DFT results

[r2SCANh] K2CuP in Cmcm, no. 63: formation energy from the elements = -0.46 eV per atom